First-principles data

Task: estimate the HSE06 result for the N-Zn pair (N_O–Zn_Ga) in indium gallium zinc oxide (P2/m) (ordered cation arrangement, O site bonded to 2 Ga and 2 Zn at 2.03 Å on average, net magnetization 1 μB (q = -1), 0 μB (q = -2)) (remark: the pair isn't bound at some charges; such values missed their lab check).
Answer: emission width at 0 K (hole capture at charge -2) 0.40 eV

Q: What does HISS give for Bi incorporated on the In sublattice in indium monophosphide (net spin moment: 1 μB for charge +1, 0 μB for charge 0) (remark: such values missed their lab check)?
A: The emission width at 0 K (electron capture at charge +1) is 0.16 eV and the emission width at 0 K (hole capture at charge 0) is 0.15 eV.

Q: What does HSE06 give for a Si-on-Hf antisite in hafnon (hafnium(IV) silicate) (net spin moment: 2 μB for charge +2, 1 μB for charge +1) (remark: the same atoms are lower as another defect; such values missed their lab check)?
A: The emission width at 0 K (electron capture at charge +2) is 0.50 eV.

Task: estimate the DD-r2SCAN result for Ge on Si's site next to interstitial F in diamond cubic Si (Fd-3m) (net spin 1 μB at charge 0 and 0 μB at charge -1, in a metastable form at charge -1) (remark: one charge is never the lowest (negative U); it has rearranged away from the named sites; the pair isn't bound at some charges; one charge would lose its carrier to a band; such values missed their lab check).
Answer: emission width at 0 K (hole capture at charge -1) 0.13 eV

Task: estimate the HISS result for C on Si's site next to a vacancy of N in beta-Si3N4 (P63/m) (on the N site with 3 Si neighbours at a mean 1.73 Å, net spin 1 μB at charge +2 and 0 μB at charge +1) (remark: one charge is never the lowest (negative U); such values missed their lab check).
Answer: emission width at 0 K (electron capture at charge +2) 0.68 eV

Q: What does DD-r2SCAN give for the B vacancy in h-boron nitride (spin-polarized, total moment 1 μB at charge state -2 and 0 μB at charge state -3, not the lowest-energy structure but a metastable one at charge state -3) (remark: an unsure charge correction; such values missed their lab check)?
A: The emission width at 0 K (electron capture at charge -2) is 0.43 eV and the emission width at 0 K (hole capture at charge -3) is 0.47 eV.

Q: What does HSE06 give for Fe incorporated on the La sublattice in A-type lanthanum(III) oxide (net spin moment: 4 μB for charge -1, 3 μB for charge -2) (remark: it has rearranged away from the named sites; one vibration describes it poorly; the host also self-traps holes; such values missed their lab check)?
A: The emission width at 0 K (hole capture at charge -2) is 0.37 eV.

Q: What does r2SCAN give for Pt incorporated on the Mg sublattice in magnesium monoxide (net spin moment: 1 μB for charge +1, 2 μB for charge 0) (remark: such values missed their lab check)?
A: The emission width at 0 K (electron capture at charge +1) is 0.82 eV.

Task: estimate the r2SCAN result for W on Hf's site next to a vacancy of O in monoclinic HfO2 (P21/c) (on the O site with 4 Hf neighbours at a mean 2.20 Å, net spin 1 μB at charge +1 and 2 μB at charge 0) (remark: the host also self-traps holes; such values missed their lab check).
Answer: emission width at 0 K (hole capture at charge 0) 0.47 eV

Q: What does DD-r2SCAN give for Se on O's site in monoclinic ZrO2 (P21/c) (on the O site with 3 Zr neighbours at a mean 2.09 Å, net spin 1 μB at charge +3 and 0 μB at charge +2) (remark: it has rearranged away from the named sites; one charge is never the lowest (negative U); such values missed their lab check)?
A: The emission width at 0 K (electron capture at charge +3) is 0.53 eV.

Task: estimate the HSE06 result for vanadium (V, which isn't a vacancy) on Si's site in 3C-SiC (F-43m) (net spin 0 μB at charge +1 and 1 μB at charge 0) (remark: such values missed their lab check).
Answer: emission width at 0 K (electron capture at charge +1) 0.43 eV and emission width at 0 K (hole capture at charge 0) 0.41 eV

Q: What does HISS give for an oxygen divacancy (V_O–V_O) in hafnium zirconate (Pc) (first O site with 2 Hf and 2 Zr neighbours (average 2.19 Å), second O site with 2 Hf and 2 Zr neighbours (average 2.19 Å), total moment 1 μB in the +1 charge state and 0 μB in the 0 state, +1 state in a metastable structure) (remark: the host also self-traps holes; such values missed their lab check)?
A: The emission width at 0 K (hole capture at charge 0) is 0.44 eV.